Computed values

Compound  Symmetry  Case  Functional  Result
VMoO₅  P4/n  -  r2SCAN+rVV10  calculated HOMO-LUMO gap 0.677 eV
PtInF6  P-1  neutral F vacancy (site 1 of 3), 32-atom cell, from the pure elements  r2SCAN+D3(BJ)  defect formation energy 2.66 eV
VPd2Cu  Fmmm  Nb substituting for V, 1 in 8  r2SCAN  length of lattice vector a 5.446 angstrom; unit-cell edge length b 5.451 angstrom; c 7.492 angstrom; average of the 12 shortest interatomic distances from the doping site 2.714 angstrom; lattice volume change on a per-atom basis 0.911 %
InGaAsSb(110) surface  P222₁  film thickness 4.3 Å  r2SCAN  electron affinity 3.73 eV